We ran rev-vdW-DF2 on SiClN(CH3)2(ads) → SiN(CH3)2(ads) + Cl(ads) on hexagonal MoSi2(10-11) (Si termination) (remark: not checked against measurements) and found that its reaction energy at infinite separation of the adsorbed species is -0.22 eV.
We ran optB88-vdW//rev-vdW-DF2 on splitting of chemisorbed SiO into oxygen and silicon adatoms on Mo(110) pre-covered by oxygen at 10.7 atoms/nm² (surface cell area 1.12 nm²) (remark: the same calculation in rev-vdW-DF2 missed its lab check on clean surfaces' barriers; the layer has a lower arrangement that the search missed; the saddle has no imaginary mode on a rigid slab; the layer rearranges into a higher form than its reference, and a lower one may exist; any barrier to entering the layer is left out) and found that its Ea,app (from the gas-phase reactant) is -1.89 eV.
We ran ωB97M-V//ωB97X-D3(BJ) on C2F⁺ formation from gas-phase C2HF (e⁻ + C2HF → C2F⁺ + H + 2e⁻) (parent molecule: fluoroacetylene) and found that its 0 K thermochemical limit for the reaction is 16.68 eV.
When an O atom (bonded to 4 In; 3.25 Å from the defect) at an O vacancy (charge +2; the missing O was bonded to 4 In; nearest metals In at 2.0 Å, In at 2.1 Å, In at 2.3 Å, In at 2.6 Å and In at 3.4 Å) in amorphous InZnO_x (In/Zn = 2/1) is calculated with LAK on r²SCAN geometries (remark: such values missed their lab check; a learned potential made the glass), the ¹⁷O quadrupole coupling constant (C_Q) is -1.86 MHz.
When an O atom (bonded to 2 Ga and 1 Zn; 3.98 Å from the defect) at interstitial H (charge -1; as H on metal; nearest metals Ga at 1.7 Å, Zn at 1.9 Å, Ga at 2.4 Å, Ga at 2.6 Å and Ga at 3.2 Å) in a-InGaZnO4 cooled at a rate of 3 × 10¹² K/s is calculated with LAK on r²SCAN geometries (remark: such values missed their lab check; a learned potential made the glass; usually not the lowest form at this charge), the ¹⁷O quadrupole coupling constant (C_Q) is 4.40 MHz.
We ran ωB97M-V//ωB97X-D3(BJ) on the gas-phase dissociation Sn(O)H⁺ (rearranged) → SnO + H⁺ (remark: not checked against measurements) and found that its D(0 K) is 9.63 eV.
We ran RPBE//r²SCAN+rVV10 on the reaction NiCp2 → C10H9Ni* + H* (by C-H scission; NiCp2 = bis(cyclopentadienyl)nickel) on bare ruthenium(0001) (1.01 nm² supercell) (remark: r2SCAN+rVV10 missed its lab check on barriers; crowded by its periodic images) and found that its energy of the transition state with respect to the separated reactants is -0.53 eV.
We ran binary-encounter-Bethe (BEB) theory on Hartree-Fock orbitals with an ωB97M-V threshold on gaseous ZrF4(PMe3) (name: tetrafluoro(trimethylphosphine)zirconium) (remark: not checked against measurements; Hartree-Fock's electronic state may differ from DFT's) and found that its total ionisation cross section σ_ion for 10 eV electrons is 0.0192 Å², its total ionisation cross section σ_ion for 12 eV electrons is 0.325 Å², its total ionisation cross section σ_ion for 15 eV electrons is 0.930 Å², its total ionisation cross section σ_ion for 20 eV electrons is 3.76 Å², its total ionisation cross section σ_ion for 30 eV electrons is 9.58 Å² and its total ionisation cross section σ_ion for 50 eV electrons is 15.2 Å².
When near-surface diffusion of atomic H into the Pd(111) slab (H areal density 1.7 nm⁻², from the energetically preferred site in the top 2.15 Å to that 2.15–4.3 Å below the surface) is calculated with RPBE on rescaled rev-vdW-DF2 geometries, the overall electronic energy barrier (w/o ZPVE) is 0.28 eV.
We ran ωB97M-V//ωB97X-D3(BJ) on gaseous ZnMe(dmp) (name: (3-dimethylaminopropyl)(methyl)zinc) and found that its C 2p AO contribution to the ionized MO (vertical ionization) is 69 %, its N 2p AO contribution to the ionized MO (vertical ionization) is 9 %, its H 1s AO contribution to the ionized MO (vertical ionization) is 8 %, its C 2s AO contribution to the ionized MO (vertical ionization) is 5 % and its RMS radius of the vertically ionized orbital is 2.0 Å.
We ran TASK on V_O with NH added, near the amorphous HfO2/amorphous In2O3 interface (0.0 Å into the a-HfO2 from interface 1) (remark: one site in one model; one charge is only metastable; the glass itself may hold the carrier; the same calculation in HSE06 missed its lab check) and found that its +1/0 CTL referenced to the VBM of amorphous In2O3 is -0.01 eV.
We ran PBEsol on wurtzite ZnO with Mg on 25% of the cation sites, with the dopants confined to every second basal plane (stress-free, Zn36Mg12O48 cell, single domain) (remark: the same calculation in r2SCAN+rVV10 missed its lab check) and found that its piezoelectric modulus d33 is 13.6 pm/V, its piezoelectric modulus d31 is -6.4 pm/V, its piezoelectric modulus d15 is -12.3 pm/V and its d33,f piezo coefficient of a clamped thin film (c-axis direction) is 6.83 pm/V.
We ran transition-state theory on ωB97M-V//r²SCAN+rVV10 on the reaction [C4H9S]* + MoO2Cl2 → Cl* + [C4H9S]MoO2Cl at a full inhibitor layer of butanethiol (bound by BuSH + OH* → C4H9S* + H2O; 3.0 per nm²), less one molecule per cell, on hydroxylated m-ZrO2(-111) slab carrying 4.5 bridging OH per nm² (surface cell area 1.33 nm², p = 10 Pa) (remark: not checked against measurements; no saddle was found; the adsorbed product is only the whole precursor, with a bridging ligand; the products lie above the transition state; with estimated vibrations) and found that its log10 of the net rate per site in s⁻¹ at 250 °C, ignoring competing reactions is -5.4, its log10 of the net rate per site in s⁻¹ at 400 °C, ignoring competing reactions is 0.4 and its log10 of the net rate per site in s⁻¹ at 550 °C, ignoring competing reactions is 3.7.
When a Ga atom (bonded to 4 O; 2.81 Å from the defect) at an O vacancy holding one H (charge -1; as H on metal; the missing O was bonded to 2 In and 1 Zn; nearest metals In at 2.0 Å, Zn at 2.3 Å, In at 2.5 Å, Ga at 2.8 Å and Ga at 3.4 Å) in amorphous In-Ga-Zn oxide (In:Ga:Zn = 3:2:1) is calculated with r2SCAN (remark: such values missed their lab check; a learned potential made the glass; it may ionize in a larger cell; metals trap two of the electrons, and in HSE06 such forms are almost never as stable as charge +1), the ⁷¹Ga quadrupolar coupling constant C_Q is -17.3 MHz and the ηQ is 0.33.
When the aqueous cleavage of the Si-Si bond of SiH(OSiH3)(SiH3)-SiH3 (a cluster model of silicon's native oxide) by water (3 further explicit waters, in pure water, associative path) is calculated with r²SCAN-D4/SMD//B3LYP-D4 (remark: this method missed its lab check), the Gibbs free energy barrier at 25 °C (largest rise from the reactants or any preceding minimum) is 102.9 kJ mol⁻¹ and the lg(k/s⁻¹) per bond from Eyring theory in pure H2O at 25 °C is -5.2.
We ran HSE06 on r²SCAN geometries on a Ga atom (bonded to 4 O; 3.86 Å from the defect) at interstitial H (charge -1; as H on metal; nearest metals Ga at 1.8 Å, Zn at 1.9 Å, In at 2.0 Å, Ga at 3.3 Å and Zn at 3.7 Å) in amorphous 2:2:1 indium-gallium-zinc oxide (remark: such values missed their lab check; a learned potential made the glass; usually not the lowest form at this charge) and found that its ⁷¹Ga quadrupolar coupling constant C_Q is 18.7 MHz.
We ran HSE06 on r²SCAN+rVV10 geometries on an unsupported 2-cation-layer Hf0.5Zr0.5O2 (111) slab cleaved from the monoclinic P21/c phase (Hf and Zr on alternate atomic planes, top and bottom surfaces each with 4 × (2 F in place of one O) per 49 Å² cell) (remark: not checked against measurements; it may have no barrier to the lower form; only metastable) and found that its surface energy (mean of both faces, relative to the crystal and free HF and H2O at 0 K) is -0.69 J/m², its ΔE vs. bulk m-phase (P21/c) and free HF and H2O at 0 K is -527.8 meV per cation, its surface reaction energy for HF on the bare film, per O swapped for 2 F with H2O eliminated (negative if downhill) is -1.497 eV, its absolute value of the vacuum-level discontinuity across the film is 0.03 eV and its Δ(E_vac − E_VBM) relative to the bare film (bulk VBM, mean of the two faces) is 2.99 eV.
We ran r²SCAN with a full core hole on an O atom (neighbours Ga at 1.86 Å (which has 4 O), Zn at 1.93 Å (4 O), In at 2.28 Å (5 O), In at 2.63 Å (4 O); 2.73 Å from the defect) at an O vacancy (charge 0; the missing O was bonded to 2 In and 2 Zn; nearest metals In at 1.8 Å, In at 2.2 Å, Zn at 2.4 Å, Zn at 3.0 Å and Zn at 3.4 Å) in amorphous 1:1:4 indium-gallium-zinc oxide (spectral broadening 1 eV, measured ZnO peak used as the energy calibration standard) (remark: not checked against measurements; a learned potential made the glass; it may ionize in a larger cell) and found that its cross section at the 1st of 2 maxima in the O K-edge NEXAFS spectrum is 1.16 Mb and its O K-edge absorption cross section at the 2nd of 2 peaks is 0.37 Mb.
We ran r²SCAN+rVV10 on m-phase ZrO2 (P21/c) with a germanium content of 6.25% of all cations (epitaxially strained to the (001) plane of the polar phase at -2% biaxial strain, in its own lowest-energy orientation, single Zr30Ge2O64 SQS) (remark: not checked against measurements) and found that its total energy difference with respect to the Pca2_1 ferroelectric film is -28.4 meV per formula unit.
We ran r²SCAN+rVV10//rev-vdW-DF2 on CH3CH(CH3)NCHCHN* → CH3CH(CH3)NCHCH* + N* on Ni/Si-terminated NiSi(111) (remark: the same calculation in rev-vdW-DF2 missed its lab check) and found that its Ea from the adsorbed reactant is 1.08 eV.
When an unsupported 1.74-nm-thick nanosheet with (111) faces, made of CoSi2 [Fm-3m] (17-layer slab, Si-terminated on both sides, outermost Si–Si interlayer spacing 1.53 Å before relaxation, transport along [10-1] at 300 K) is calculated with PBEsol on rescaled r²SCAN geometries (remark: not checked against measurements), the G_ball/W is 16.4 G₀/nm, the ballistic conductance per unit cross-sectional area is 0.732 ×10¹⁵ S/m², the ballistic conductance per area normalized to the bulk value is 0.910 and the conductivity normalised by its bulk value at the same constant τ is 0.778.
When a Ga atom (bonded to 3 O at 1.83 to 1.98 Å and 1 N at 1.89 Å; bonded to the added N; 3.9 Å into the amorphous InGaZnO4 from the interface) at an O vacancy with added N (charge -1; 2.5 Å into the amorphous InGaZnO4 from the interface) in a stack of amorphous Al2O3 film on amorphous InGaZnO4 is calculated with r²SCAN ΔSCF on HSE06 geometries (remark: atoms' shifts narrowly missed their lab check; one small model of the interface; includes a wider rearrangement of the stack), the Ga 2p binding energy shift relative to the average inside the defect-free amorphous InGaZnO4 is -0.51 eV.
We ran r²SCAN on r²SCAN+rVV10 geometries on reacted SiMeCl3 (split into CH3Cl2Si (on Ir and O) and Cl (on Ir)) on (111) surface of iridium with 25% of its fcc hollows occupied by oxygen in a 2×2 superstructure (areal coverage of 0.98 per square nanometer) (remark: other products may be lower) and found that its post-adsorption work function φ is 5.40 eV.
We ran PW6B95-D3(BJ)//ωB97X-D3(BJ) on the gas-phase oxidative addition Pt(CH3)2 + N2H4 → Pt(CH3)2(NH2)2 (remark: the same calculation in ωB97M-V missed its lab check on activation energies; spin-contaminated) and found that its enthalpy of the singlet transition state for step 2 of 2 relative to the separated reactants at 298 K is 56.3 kJ mol⁻¹.